Computed values

According to vdW-DF2, PbAu2ZnGa (P3m1, No. 156) (remark: doubtful: it relaxed to a cell whose proportions differ from the given one's by over 8%) has an E_f of -0.12 eV atom⁻¹. At the DFT-PBEsol level, Hf3Ru2Fe (P4/mmm, No. 123) shows an E_f of -0.61 eV atom⁻¹. At the DFT-PBEsol level, BaMnZnF6 (P312, No. 149) shows an E_f of -2.81 eV atom⁻¹. According to DFT-PBEsol, CsRbK2BeAs2 (R3m, No. 160) has an E_f of -0.38 eV atom⁻¹. According to DFT-HSE06, NbTa2W3 (P-3m1, No. 164) (remark: doubtful: it includes the strain energy of another functional's geometry) has an E_f of -0.05 eV atom⁻¹. According to MACE-MPA-0+D3(BJ) (machine-learned potential), SiO2 (P6322) has an E_f of -2.98 eV atom⁻¹. Experimentally, SiO2 (phase not stated) has a formation enthalpy of -910.9 kJ/mol (298.15 K, solid). At the WC level, Zn2SnTe4 (I-4) shows an E_f of -0.25 eV atom⁻¹. At the MS0 level, ordered Ta0.5Nb0.5Zn (P4/mmm, No. 123) shows an E_f of -0.07 eV atom⁻¹. At the BEEF-vdW level, Sn3VS7Te (P3m1, No. 156) (remark: doubtful: it relaxed to a cell whose proportions differ from the given one's by over 8%) shows an E_f of -0.47 eV atom⁻¹. According to vdW-DF, Ru3PtNi2 (P3m1, No. 156) has an E_f of 0.05 eV atom⁻¹. According to DFT (LDA), Pt3Zn2Sb (P-3m1) has an E_f of -0.32 eV atom⁻¹. At the revTPSS level, Ag2CaSrCl6 (R3) (remark: doubtful: it includes the strain energy of another functional's geometry) shows an E_f of -1.62 eV atom⁻¹. According to PET-OMat-S (machine-learned potential), NbSi5C6 (P3m1) has an E_f of -0.11 eV atom⁻¹. According to r2SCAN+SOC, Mg2Pb3S5 (R-3m, No. 166) has an E_f of -0.95 eV atom⁻¹. According to DFT-HSE06, Ta3Li2 (I4/mmm) has an E_f of 0.37 eV atom⁻¹. At the DFT-r2SCAN level, La2SnSe (P4/mmm, No. 123) shows an E_f of -1.60 eV atom⁻¹.